First-principles data

At the r2SCAN meta-GGA level, La4IrZn [F-43m] shows a lightness (L*) of 85, a CIE a* of -3, a b* of 13 and a chroma C* of 13.
At the r2SCAN meta-GGA level, monoclinic Nb<sub>2</sub>V<sub>3</sub>Mo<sub>6</sub> [C2/m] shows a lightness (L*) of 82, a CIE a* of -1, a b* of 3 and a chroma C* of 3.
According to r2SCAN meta-GGA, orthorhombic Nb<sub>2</sub>Rh<sub>5</sub>Si [Pbam] has a lightness (L*) of 79, a CIE a* of 0.00, a b* of -1 and a chroma C* of 1.
At the r2SCAN meta-GGA level, ScNi3Zn9 [C2/m] shows a lightness (L*) of 79, a CIE a* of 2, a b* of 0.00 and a chroma C* of 2.